r2SCAN predicts that an In atom (neighbours O at 2.02, 2.06, 2.14, 2.18 and 2.31 Å; nearest metal Ga at 3.02 Å; 4.73 Å from the defect) at an O vacancy (charge +1; the missing O was bonded to 2 Ga and 1 Zn; nearest metals Ga at 1.8 Å, Zn at 2.1 Å, Ga at 2.7 Å, Zn at 3.1 Å and Zn at 3.6 Å) in low-density amorphous structure of InGaZnO4 at 5.24 grams per cubic centimetre (remark: not checked against measurements; a learned potential made the glass; this method's Ga and In couplings were 30 to 70% too small in two measured radicals; the isotropic part lacks core polarization; this form is never the stable one in HSE06) has a ¹¹⁵In isotropic hyperfine coupling constant of 49.3 MHz, a ¹¹⁵In HFCC (smallest-magnitude principal component) of 47.1 MHz, a middle eigenvalue of the In-115 hyperfine matrix (ordered by magnitude) of 48.0 MHz and a ¹¹⁵In A-tensor principal value (largest by absolute value) of 52.7 MHz.
HSE06 on r2SCAN geometries predicts that an In atom (neighbours O at 2.08, 2.10, 2.11, 2.11 and 2.32 Å; nearest metal Ga at 3.02 Å; 2.17 Å from the defect) at an O vacancy (charge +1; the missing O was bonded to 4 In; nearest metals In at 2.2 Å, In at 2.3 Å, In at 2.3 Å, Ga at 3.3 Å and Ga at 3.6 Å) in amorphous indium-gallium oxide (1:2 In:Ga) (remark: not checked against measurements; a learned potential made the glass; it may ionize in a larger cell; this method's Ga and In couplings were 30 to 70% too small in two measured radicals; the isotropic part lacks core polarization; this form is never the stable one in HSE06) has a ¹¹⁵In isotropic hyperfine coupling constant of 402 MHz, a ¹¹⁵In HFCC (smallest-magnitude principal component) of 394 MHz, a middle eigenvalue of the In-115 hyperfine matrix (ordered by magnitude) of 396 MHz and a ¹¹⁵In A-tensor principal value (largest by absolute value) of 415 MHz.
HSE06 on r2SCAN geometries gives an In atom (neighbours O at 2.09, 2.09, 2.11, 2.19 and 2.24 Å; nearest metal Zn at 3.09 Å; 2.74 Å from the defect) at interstitial H (charge 0; as unbonded H; nearest metals Zn at 2.3 Å, Ga at 2.5 Å, Zn at 2.7 Å, Ga at 2.7 Å and In at 2.7 Å) in non-crystalline In–Ga–Zn oxide with [In]:[Ga]:[Zn] = 1:2:1 (remark: a learned potential made the glass; this method's Ga and In couplings were 30 to 70% too small in two measured radicals; the isotropic part lacks core polarization; this form is never the stable one in HSE06) a ¹¹⁵In isotropic hyperfine coupling constant of -71.9 MHz, a ¹¹⁵In HFCC (smallest-magnitude principal component) of -70.4 MHz, a middle eigenvalue of the In-115 hyperfine matrix (ordered by magnitude) of -72.1 MHz and a ¹¹⁵In A-tensor principal value (largest by absolute value) of -73.1 MHz.
HSE06 on r2SCAN geometries gives an In atom (neighbours O at 2.13, 2.13, 2.17, 2.17 and 2.21 Å; nearest metal Ga at 3.00 Å; 2.38 Å from the defect) at an O vacancy (charge +1; the missing O was bonded to 2 In and 2 Zn; nearest metals Zn at 1.9 Å, Zn at 2.0 Å, In at 2.4 Å, In at 2.5 Å and Ga at 3.3 Å) in non-crystalline In–Ga–Zn oxide with [In]:[Ga]:[Zn] = 2:1:1 (remark: not checked against measurements; a learned potential made the glass; it may ionize in a larger cell; this method's Ga and In couplings were 30 to 70% too small in two measured radicals; the isotropic part lacks core polarization; this form is never the stable one in HSE06) a ¹¹⁵In isotropic hyperfine coupling constant of 519 MHz, a ¹¹⁵In HFCC (smallest-magnitude principal component) of 502 MHz, a middle eigenvalue of the In-115 hyperfine matrix (ordered by magnitude) of 504 MHz and a ¹¹⁵In A-tensor principal value (largest by absolute value) of 551 MHz.